Relaxed structures from a DFT study of Ru on Zr's site at the coherent twin boundary through the cations on (111) in ZrN (Fm-3m)

They can include metastable forms and reference structures, such as a clean host or a free molecule. Learned potentials proposed many of the starting structures, and made any amorphous part.

A guest at one site (N126RuZr125), relaxed in r2SCAN:
252
Lattice="9.7285 0 0 -4.8643 8.4252 0 0 0 37.2119" pbc="T T T"
Zr 1.622 0.936 1.27
Zr 4.867 0.94 1.28
Zr 8.111 0.939 1.277
Zr -0.003 3.745 1.28
Zr 3.247 3.745 1.28
Zr 6.489 3.746 1.271
Zr -1.622 6.55 1.28
Zr 1.625 6.555 1.265
Zr 4.869 6.554 1.277
N 0.004 1.872 2.599
N 3.241 1.871 2.591
N 6.487 1.872 2.59
N -1.619 4.682 2.594
N 1.622 4.675 2.583
N 4.865 4.682 2.59
N -3.241 7.493 2.599
N -0.005 7.492 2.583
N 3.25 7.493 2.584
Zr 0.003 0.002 3.925
Zr 3.237 0.006 3.926
Zr 1.624 2.8 3.926
Zr 4.87 2.811 3.915
Zr 8.098 2.813 3.914
Zr 0.011 5.623 3.907
Zr 3.236 5.62 3.902
Zr 6.485 5.607 3.914
Zr 1.621 8.418 3.902
N 1.642 6.565 5.232
N 1.618 0.934 5.276
N 4.855 0.941 5.259
N 8.116 0.948 5.265
N -0.006 3.727 5.265
N 3.243 3.734 5.259
N 6.49 3.747 5.265
N -1.639 6.556 5.265
N 4.879 6.555 5.265
Zr 1.616 4.707 6.535
Zr 0.02 7.471 6.535
Zr 0.028 1.864 6.614
Zr 3.218 1.858 6.611
Zr 6.478 1.875 6.558
Zr -1.622 4.68 6.574
Zr 4.862 4.673 6.558
Zr -3.236 7.518 6.614
Zr 3.222 7.477 6.555
N 1.655 2.895 7.819
N -0.008 5.612 7.85
N 3.238 5.616 7.848
N -1.529 8.411 7.819
N 1.618 8.421 7.848
N 4.763 8.367 7.838
N -1.608 2.803 7.856
N 4.84 2.794 7.861
N -3.241 5.631 7.856
Ru 1.192 0.688 9.247
Zr 4.852 0.903 9.247
Zr 8.067 0.922 9.247
Zr 0.033 3.724 9.247
Zr 6.472 3.737 9.247
Zr 3.208 3.751 9.247
Zr 1.597 6.539 9.247
Zr 4.832 6.525 9.247
Zr -1.622 6.592 9.247
N -1.608 2.803 10.638
N 4.84 2.794 10.633
N -3.241 5.631 10.638
N -0.008 5.612 10.644
N 3.238 5.616 10.646
N 1.618 8.421 10.646
N 1.655 2.895 10.675
N -1.529 8.411 10.675
N 4.763 8.367 10.656
Zr 0.028 1.864 11.88
Zr 3.218 1.858 11.883
Zr 6.478 1.875 11.936
Zr -1.622 4.68 11.92
Zr 4.862 4.673 11.936
Zr -3.236 7.518 11.88
Zr 3.222 7.477 11.939
Zr 1.616 4.707 11.959
Zr 0.02 7.471 11.959
N 1.618 0.934 13.217
N 4.855 0.941 13.235
N 8.116 0.948 13.229
N -0.006 3.727 13.229
N 3.243 3.734 13.235
N 6.49 3.747 13.229
N -1.639 6.556 13.229
N 4.879 6.555 13.229
N 1.642 6.565 13.262
Zr 0.003 0.002 14.569
Zr 3.237 0.006 14.568
Zr 1.624 2.8 14.568
Zr 4.87 2.811 14.579
Zr 8.098 2.813 14.58
Zr 0.011 5.623 14.587
Zr 3.236 5.62 14.592
Zr 6.485 5.607 14.58
Zr 1.621 8.418 14.592
N 0.004 1.872 15.895
N 3.241 1.871 15.902
N 6.487 1.872 15.904
N -1.619 4.682 15.9
N 1.622 4.675 15.911
N 4.865 4.682 15.904
N -3.241 7.493 15.895
N -0.005 7.492 15.911
N 3.25 7.493 15.909
Zr 1.622 0.936 17.224
Zr 4.867 0.94 17.214
Zr 8.111 0.939 17.217
Zr -0.003 3.745 17.214
Zr 3.247 3.745 17.214
Zr 6.489 3.746 17.223
Zr -1.622 6.55 17.214
Zr 1.625 6.555 17.229
Zr 4.869 6.554 17.217
N 0 0 18.545
N 3.247 0.001 18.543
N 6.486 0.002 18.546
N -1.619 2.809 18.549
N 1.624 2.811 18.543
N 4.863 2.808 18.548
N -3.241 5.618 18.549
N 0.002 5.618 18.545
N 3.245 5.616 18.546
Zr 0.002 1.872 19.873
Zr 3.243 1.872 19.877
Zr 6.488 1.871 19.873
Zr -1.618 4.683 19.875
Zr 1.622 4.68 19.876
Zr 4.864 4.683 19.873
Zr -3.242 7.49 19.873
Zr -0.001 7.49 19.876
Zr 3.245 7.49 19.877
N 1.622 0.937 21.19
N 4.867 0.938 21.188
N 8.109 0.939 21.189
N 0.001 3.743 21.189
N 3.246 3.746 21.188
N 6.488 3.746 21.187
N -1.622 6.554 21.189
N 1.623 6.554 21.187
N 4.868 6.553 21.189
Zr 0.002 0.001 22.509
Zr 3.246 0 22.508
Zr 6.487 0.001 22.511
Zr -1.619 2.809 22.51
Zr 1.623 2.811 22.508
Zr 4.866 2.809 22.509
Zr -3.242 5.618 22.51
Zr 0.003 5.618 22.51
Zr 3.244 5.618 22.511
N 0.002 1.873 23.861
N 3.244 1.873 23.862
N 6.487 1.873 23.862
N -1.619 4.682 23.86
N 1.623 4.68 23.863
N 4.866 4.681 23.862
N -3.241 7.491 23.861
N 0 7.491 23.863
N 3.246 7.491 23.861
Zr 1.622 0.937 25.171
Zr 4.867 0.938 25.171
Zr 8.108 0.936 25.17
Zr 0.001 3.746 25.171
Zr 3.246 3.746 25.171
Zr 6.488 3.746 25.168
Zr -1.62 6.553 25.171
Zr 1.623 6.554 25.168
Zr 4.865 6.554 25.17
N 3.246 0.001 26.45
N 1.624 2.81 26.45
N 0.002 0.001 26.451
N 6.487 0.001 26.451
N -1.62 2.809 26.451
N 4.866 2.81 26.451
N -3.241 5.618 26.451
N 0.002 5.618 26.451
N 3.245 5.618 26.451
Zr 0.002 1.874 27.853
Zr 3.245 1.873 27.853
Zr 6.488 1.873 27.853
Zr -1.619 4.682 27.853
Zr 1.623 4.682 27.853
Zr 4.866 4.682 27.853
Zr -3.24 7.49 27.853
Zr 0.002 7.49 27.853
Zr 3.245 7.49 27.853
N 0.002 0.001 29.255
N 3.246 0.001 29.256
N 6.487 0.001 29.255
N -1.62 2.809 29.255
N 1.624 2.81 29.256
N 4.866 2.81 29.255
N -3.241 5.618 29.255
N 0.002 5.618 29.255
N 3.245 5.618 29.255
Zr 1.622 0.937 30.535
Zr 4.867 0.938 30.534
Zr 8.108 0.936 30.535
Zr 0.001 3.746 30.535
Zr 3.246 3.746 30.534
Zr 6.488 3.746 30.538
Zr -1.62 6.553 30.535
Zr 1.623 6.554 30.538
Zr 4.865 6.554 30.535
N 0.002 1.873 31.844
N 3.244 1.873 31.844
N 6.487 1.873 31.844
N -1.619 4.682 31.846
N 1.623 4.68 31.842
N 4.866 4.681 31.844
N -3.241 7.491 31.844
N 0 7.491 31.842
N 3.246 7.491 31.845
Zr 0.002 0.001 33.197
Zr 3.246 0 33.197
Zr 6.487 0.001 33.195
Zr -1.619 2.809 33.196
Zr 1.623 2.811 33.197
Zr 4.866 2.809 33.197
Zr -3.242 5.618 33.196
Zr 0.003 5.618 33.196
Zr 3.244 5.618 33.195
N 1.622 0.937 34.516
N 4.867 0.938 34.518
N 8.109 0.939 34.517
N 0.001 3.743 34.517
N 3.246 3.746 34.518
N 6.488 3.746 34.519
N -1.622 6.554 34.517
N 1.623 6.554 34.519
N 4.868 6.553 34.517
Zr 0.002 1.872 35.833
Zr 3.243 1.872 35.829
Zr 6.488 1.871 35.833
Zr -1.618 4.683 35.831
Zr 1.622 4.68 35.83
Zr 4.864 4.683 35.833
Zr -3.242 7.49 35.833
Zr -0.001 7.49 35.83
Zr 3.245 7.49 35.829
N 0 0 37.161
N 3.247 0.001 37.163
N 6.486 0.002 37.16
N -1.619 2.809 37.157
N 1.624 2.811 37.163
N 4.863 2.808 37.158
N -3.241 5.618 37.157
N 0.002 5.618 37.161
N 3.245 5.616 37.16

A guest at one site (N126RuZr125), relaxed in r2SCAN:
252
Lattice="9.7285 0 0 -4.8643 8.4252 0 0 0 37.2119" pbc="T T T"
Zr 1.621 0.936 1.273
Zr 4.861 0.939 1.279
Zr 8.104 0.937 1.279
Zr -0.002 3.741 1.279
Zr 3.243 3.74 1.279
Zr 6.479 3.741 1.272
Zr 4.864 6.549 1.279
Zr -1.625 6.553 1.279
Zr 1.618 6.551 1.265
N 0 1.869 2.595
N 3.241 1.871 2.601
N 6.486 1.87 2.595
N -1.624 4.679 2.584
N 1.617 4.675 2.587
N 4.862 4.682 2.595
N -3.246 7.491 2.595
N -0.007 7.488 2.587
N 3.245 7.49 2.586
Zr 0.003 0.002 3.921
Zr 3.236 0 3.925
Zr -1.623 2.816 3.917
Zr 1.618 2.802 3.925
Zr 4.873 2.813 3.914
Zr -3.237 5.612 3.917
Zr 0 5.617 3.913
Zr 3.232 5.619 3.905
Zr 1.618 8.415 3.905
N 1.6 6.541 5.233
N 1.632 0.942 5.281
N 8.114 0.938 5.256
N 4.853 0.95 5.269
N 0.003 3.726 5.267
N 3.249 3.728 5.269
N 6.483 3.743 5.261
N -1.636 6.564 5.267
N 4.869 6.558 5.256
Zr 3.207 7.468 6.535
Zr 0.014 1.842 6.608
Zr 3.233 1.867 6.627
Zr 6.502 1.878 6.565
Zr -1.619 4.682 6.555
Zr 1.62 4.695 6.552
Zr 4.877 4.692 6.565
Zr -3.262 7.516 6.608
Zr 0.012 7.481 6.552
N 6.488 0.001 7.846
N 4.897 2.827 7.839
N 1.606 2.858 7.85
N 3.245 5.618 7.846
N -1.586 8.387 7.85
N 4.765 8.368 7.801
N -1.593 2.795 7.86
N -3.24 5.648 7.86
N 0 5.617 7.856
Zr 4.896 0.943 9.247
Zr 8.128 0.893 9.247
Ru 2.211 1.277 9.247
Zr 0.012 3.767 9.247
Zr 3.265 3.769 9.247
Zr 6.516 3.762 9.247
Zr -1.596 6.552 9.247
Zr 1.633 6.559 9.247
Zr 4.837 6.592 9.247
N 6.488 0.001 10.648
N -1.593 2.795 10.634
N 1.606 2.858 10.644
N -3.24 5.648 10.634
N 0 5.617 10.638
N 3.245 5.618 10.648
N -1.586 8.387 10.644
N 4.897 2.827 10.655
N 4.765 8.368 10.693
Zr 0.014 1.842 11.886
Zr 3.233 1.867 11.867
Zr 6.502 1.878 11.929
Zr -1.619 4.682 11.939
Zr 1.62 4.695 11.942
Zr 4.877 4.692 11.929
Zr -3.262 7.516 11.886
Zr 0.012 7.481 11.942
Zr 3.207 7.468 11.959
N 1.632 0.942 13.213
N 8.114 0.938 13.238
N 4.853 0.95 13.225
N 0.003 3.726 13.227
N 3.249 3.728 13.225
N 6.483 3.743 13.233
N -1.636 6.564 13.227
N 4.869 6.558 13.238
N 1.6 6.541 13.261
Zr 0.003 0.002 14.573
Zr 3.236 0 14.569
Zr -1.623 2.816 14.577
Zr 1.618 2.802 14.569
Zr 4.873 2.813 14.58
Zr -3.237 5.612 14.577
Zr 0 5.617 14.581
Zr 3.232 5.619 14.589
Zr 1.618 8.415 14.589
N 0 1.869 15.899
N 3.241 1.871 15.893
N 6.486 1.87 15.899
N -1.624 4.679 15.91
N 1.617 4.675 15.907
N 4.862 4.682 15.899
N -3.246 7.491 15.899
N -0.007 7.488 15.907
N 3.245 7.49 15.908
Zr 1.621 0.936 17.221
Zr 4.861 0.939 17.215
Zr 8.104 0.937 17.215
Zr -0.002 3.741 17.215
Zr 3.243 3.74 17.215
Zr 6.479 3.741 17.222
Zr 4.864 6.549 17.215
Zr -1.625 6.553 17.215
Zr 1.618 6.551 17.229
N 6.484 -0.001 18.544
N -1.622 2.808 18.546
N 1.618 2.809 18.545
N 4.861 2.807 18.549
N -3.243 5.617 18.546
N -0.004 5.614 18.545
N 3.241 5.615 18.544
N -1.623 8.422 18.545
N 4.862 8.424 18.543
Zr -0.002 1.87 19.874
Zr 3.241 1.871 19.871
Zr 6.484 1.869 19.873
Zr -1.622 4.68 19.874
Zr 1.62 4.68 19.875
Zr 4.861 4.681 19.873
Zr -3.246 7.488 19.874
Zr -0.002 7.488 19.875
Zr 3.242 7.488 19.876
N 1.621 0.936 21.189
N 4.861 0.936 21.188
N 8.105 0.935 21.189
N -0.002 3.742 21.187
N 3.241 3.741 21.188
N 6.483 3.743 21.186
N -1.624 6.552 21.187
N 1.62 6.552 21.187
N 4.862 6.552 21.189
Zr 1.618 2.808 22.509
Zr 4.862 2.807 22.51
Zr 8.105 2.807 22.508
Zr -0.002 5.616 22.509
Zr 3.24 5.615 22.51
Zr 6.484 5.615 22.508
Zr -1.623 8.422 22.509
Zr 1.618 8.424 22.51
Zr 4.862 8.424 22.508
N -0.002 1.87 23.862
N 3.24 1.87 23.86
N 6.485 1.87 23.861
N -1.624 4.679 23.861
N 1.62 4.679 23.862
N 4.862 4.681 23.861
N -3.246 7.488 23.862
N -0.002 7.488 23.862
N 3.242 7.489 23.863
Zr 1.62 0.936 25.171
Zr 4.863 0.935 25.17
Zr 8.104 0.936 25.172
Zr -0.002 3.744 25.17
Zr 3.241 3.744 25.17
Zr 6.483 3.743 25.168
Zr -1.623 6.552 25.17
Zr 1.619 6.551 25.168
Zr 4.863 6.55 25.172
N 4.862 8.424 26.449
N 1.619 2.807 26.45
N 4.862 2.807 26.451
N 8.105 2.808 26.45
N -0.002 5.615 26.451
N 3.241 5.616 26.45
N 6.484 5.615 26.45
N -1.624 8.423 26.45
N 1.619 8.424 26.45
Zr -0.002 1.871 27.853
Zr 3.241 1.871 27.853
Zr 6.484 1.871 27.853
Zr -1.624 4.679 27.853
Zr 1.62 4.68 27.853
Zr 4.862 4.679 27.853
Zr -3.245 7.487 27.853
Zr -0.001 7.488 27.853
Zr 3.24 7.488 27.853
N 1.619 2.807 29.256
N 4.862 2.807 29.255
N 8.105 2.808 29.255
N -0.002 5.615 29.255
N 3.241 5.616 29.256
N 6.484 5.615 29.255
N -1.624 8.423 29.256
N 1.619 8.424 29.256
N 4.862 8.424 29.256
Zr 1.62 0.936 30.535
Zr 4.863 0.935 30.536
Zr 8.104 0.936 30.534
Zr -0.002 3.744 30.536
Zr 3.241 3.744 30.536
Zr 6.483 3.743 30.538
Zr -1.623 6.552 30.536
Zr 1.619 6.551 30.538
Zr 4.863 6.55 30.534
N -0.002 1.87 31.844
N 3.24 1.87 31.846
N 6.485 1.87 31.845
N -1.624 4.679 31.844
N 1.62 4.679 31.844
N 4.862 4.681 31.845
N -3.246 7.488 31.844
N -0.002 7.488 31.844
N 3.242 7.489 31.843
Zr 1.618 2.808 33.197
Zr 4.862 2.807 33.196
Zr 8.105 2.807 33.197
Zr -0.002 5.616 33.197
Zr 3.24 5.615 33.196
Zr 6.484 5.615 33.197
Zr -1.623 8.422 33.197
Zr 1.618 8.424 33.196
Zr 4.862 8.424 33.198
N 1.621 0.936 34.517
N 4.861 0.936 34.518
N 8.105 0.935 34.517
N -0.002 3.742 34.518
N 3.241 3.741 34.518
N 6.483 3.743 34.52
N -1.624 6.552 34.518
N 1.62 6.552 34.518
N 4.862 6.552 34.517
Zr -0.002 1.87 35.831
Zr 3.241 1.871 35.835
Zr 6.484 1.869 35.833
Zr -1.622 4.68 35.832
Zr 1.62 4.68 35.83
Zr 4.861 4.681 35.833
Zr -3.246 7.488 35.831
Zr -0.002 7.488 35.83
Zr 3.242 7.488 35.83
N 6.484 -0.001 37.162
N -1.622 2.808 37.16
N 1.618 2.809 37.161
N 4.861 2.807 37.157
N -3.243 5.617 37.16
N -0.004 5.614 37.161
N 3.241 5.615 37.162
N -1.623 8.422 37.161
N 4.862 8.424 37.163

A guest at one site (N126RuZr125), relaxed in r2SCAN:
252
Lattice="9.7285 0 0 -4.8643 8.4252 0 0 0 37.2119" pbc="T T T"
Zr 1.621 0.936 1.263
Zr 4.864 0.939 1.27
Zr 8.107 0.939 1.27
Zr -0.003 3.743 1.27
Zr 3.245 3.743 1.27
Zr 6.486 3.745 1.262
Zr -1.624 6.552 1.27
Zr 1.621 6.553 1.255
Zr 4.867 6.552 1.27
N 0.005 1.87 2.589
N 3.238 1.87 2.589
N 6.486 1.875 2.58
N -1.623 4.679 2.58
N 1.621 4.673 2.575
N 4.866 4.679 2.58
N -3.243 7.494 2.589
N -0.007 7.493 2.575
N 3.25 7.493 2.575
Zr 0.005 0.003 3.915
Zr 3.238 0.003 3.915
Zr 1.621 2.803 3.915
Zr 4.872 2.813 3.904
Zr 8.1 2.813 3.904
Zr 0.005 5.62 3.886
Zr 3.238 5.62 3.886
Zr 6.486 5.608 3.904
Zr 1.621 8.419 3.886
N 1.621 6.553 5.194
N 1.621 0.936 5.253
N 4.859 0.945 5.25
N 8.112 0.945 5.25
N -0.005 3.736 5.25
N 3.248 3.736 5.25
N 6.486 3.745 5.263
N -1.632 6.553 5.25
N 4.874 6.553 5.25
Zr 1.621 4.715 6.525
Zr 0.03 7.472 6.525
Zr 3.213 7.472 6.525
Zr 0.037 1.851 6.609
Zr 3.206 1.851 6.609
Zr 6.486 1.87 6.561
Zr -1.619 4.682 6.561
Zr 4.862 4.682 6.561
Zr -3.243 7.532 6.609
N 6.486 0.001 7.837
N 1.621 2.914 7.764
N -0.001 5.616 7.837
N 3.244 5.616 7.837
N -1.53 8.373 7.764
N 4.773 8.373 7.764
N -1.604 2.799 7.854
N 4.847 2.799 7.854
N -3.243 5.636 7.854
Zr 4.841 0.913 9.232
Zr 8.13 0.913 9.232
Zr 0.031 3.736 9.232
Zr 3.211 3.736 9.232
Zr 6.486 3.745 9.248
Zr -1.613 6.584 9.232
Zr 1.621 6.553 9.238
Zr 4.856 6.584 9.232
Ru 1.621 0.936 9.971
N 0.004 5.619 10.645
N 3.239 5.619 10.645
N 1.621 8.421 10.645
N -1.608 2.801 10.652
N 4.851 2.801 10.652
N 1.621 2.95 10.65
N -3.243 5.632 10.652
N -1.499 8.354 10.65
N 4.741 8.354 10.65
Zr 0.02 1.861 11.895
Zr 3.223 1.861 11.895
Zr 6.486 1.864 11.927
Zr -1.614 4.685 11.927
Zr 4.857 4.685 11.927
Zr -3.243 7.512 11.895
Zr 1.621 4.695 11.956
Zr 0.013 7.482 11.956
Zr 3.23 7.482 11.956
N 4.854 0.952 13.236
N 8.117 0.952 13.236
N -0.009 3.728 13.236
N 3.252 3.728 13.236
N 6.486 3.745 13.227
N -1.641 6.554 13.236
N 1.621 6.553 13.239
N 4.883 6.554 13.236
N 1.621 0.936 13.292
Zr 1.621 2.822 14.595
Zr 4.873 2.814 14.596
Zr 8.098 2.814 14.596
Zr 0.013 5.624 14.602
Zr 3.23 5.624 14.602
Zr 6.486 5.607 14.596
Zr -1.61 8.418 14.595
Zr 1.621 8.41 14.602
Zr 4.853 8.418 14.595
N 0.006 1.869 15.905
N 3.237 1.869 15.905
N 6.486 1.867 15.908
N -1.617 4.683 15.908
N 1.621 4.675 15.929
N 4.86 4.683 15.908
N -3.243 7.495 15.905
N -0.005 7.492 15.929
N 3.247 7.492 15.929
Zr 1.621 0.936 17.234
Zr 4.865 0.943 17.224
Zr 8.106 0.943 17.224
Zr -0.006 3.742 17.224
Zr 3.249 3.742 17.224
Zr 6.486 3.745 17.222
Zr -1.627 6.549 17.224
Zr 4.87 6.549 17.224
Zr 1.621 6.553 17.216
N -1.622 2.809 18.559
N 1.621 2.814 18.55
N 4.865 2.809 18.559
N -3.243 5.616 18.559
N 0.004 5.619 18.553
N 3.239 5.619 18.553
N -1.616 8.422 18.55
N 1.621 8.421 18.553
N 4.859 8.422 18.55
Zr 0.005 1.869 19.879
Zr 3.238 1.869 19.879
Zr 6.486 1.872 19.882
Zr -1.621 4.681 19.882
Zr 1.621 4.677 19.886
Zr 4.864 4.681 19.882
Zr -3.243 7.495 19.879
Zr -0.003 7.491 19.886
Zr 3.246 7.491 19.886
N 1.621 0.936 21.204
N 4.865 0.939 21.193
N 8.107 0.939 21.193
N -0.003 3.743 21.193
N 3.246 3.743 21.193
N 6.486 3.745 21.192
N -1.624 6.551 21.193
N 1.621 6.553 21.189
N 4.867 6.551 21.193
Zr -1.622 2.809 22.513
Zr 1.621 2.814 22.511
Zr 4.865 2.809 22.513
Zr -3.243 5.616 22.513
Zr 0.004 5.619 22.515
Zr 3.239 5.619 22.515
Zr -1.617 8.422 22.511
Zr 1.621 8.421 22.515
Zr 4.86 8.422 22.511
N 0.003 1.87 23.863
N 3.239 1.87 23.863
N 6.486 1.872 23.863
N -1.621 4.681 23.863
N 1.621 4.675 23.866
N 4.864 4.681 23.863
N -3.243 7.493 23.863
N -0.005 7.492 23.866
N 3.247 7.492 23.866
Zr 1.621 0.936 25.178
Zr 4.866 0.936 25.173
Zr 8.105 0.936 25.173
Zr -0.001 3.746 25.173
Zr 3.244 3.746 25.173
Zr 6.486 3.745 25.172
Zr -1.621 6.552 25.173
Zr 1.621 6.553 25.166
Zr 4.863 6.552 25.173
N 3.244 -0.001 26.45
N 9.727 -0.001 26.45
N -1.622 2.809 26.451
N 1.621 2.81 26.45
N 4.864 2.809 26.451
N -3.243 5.617 26.451
N 0.001 5.617 26.453
N 3.242 5.617 26.453
N 1.621 8.424 26.453
Zr 0 1.872 27.852
Zr 3.243 1.872 27.852
Zr 6.486 1.872 27.852
Zr -1.621 4.681 27.852
Zr 1.621 4.681 27.852
Zr 4.864 4.681 27.852
Zr -3.243 7.489 27.852
Zr 0 7.489 27.852
Zr 3.242 7.489 27.852
N 0 0 29.253
N 3.243 0 29.253
N 6.486 0 29.253
N -1.622 2.809 29.254
N 1.621 2.809 29.253
N 4.865 2.809 29.254
N -3.243 5.616 29.254
N 0 5.617 29.253
N 3.243 5.617 29.253
Zr 1.621 0.936 30.535
Zr 4.865 0.936 30.533
Zr 8.107 0.936 30.533
Zr 0 3.745 30.533
Zr 3.243 3.745 30.533
Zr 6.486 3.745 30.536
Zr -1.621 6.552 30.533
Zr 1.621 6.553 30.534
Zr 4.864 6.552 30.533
N 0 1.872 31.84
N 3.243 1.872 31.84
N 6.486 1.873 31.842
N -1.622 4.68 31.842
N 1.621 4.679 31.84
N 4.865 4.68 31.842
N -3.243 7.489 31.84
N -0.001 7.49 31.84
N 3.244 7.49 31.84
Zr -0.001 0 33.192
Zr 3.243 0 33.192
Zr -1.62 2.808 33.192
Zr 1.621 2.809 33.192
Zr 4.863 2.808 33.192
Zr -3.243 5.618 33.192
Zr 0.001 5.618 33.191
Zr 3.242 5.618 33.191
Zr 1.621 8.424 33.191
N 1.621 0.936 34.511
N 4.864 0.937 34.512
N 8.107 0.937 34.512
N -0.001 3.744 34.512
N 3.244 3.744 34.512
N 6.486 3.745 34.512
N -1.622 6.553 34.512
N 1.621 6.553 34.515
N 4.865 6.553 34.512
Zr 0 1.872 35.826
Zr 3.243 1.872 35.826
Zr 6.486 1.871 35.825
Zr -1.62 4.681 35.825
Zr 1.621 4.678 35.821
Zr 4.863 4.681 35.825
Zr -3.243 7.489 35.826
Zr -0.003 7.491 35.821
Zr 3.245 7.491 35.821
N -1.621 2.808 37.15
N 4.864 2.808 37.15
N -3.243 5.617 37.15
N 6.486 0.001 37.15
N 1.621 2.811 37.154
N -0.001 5.616 37.15
N 3.244 5.616 37.15
N -1.619 8.424 37.154
N 4.862 8.424 37.154
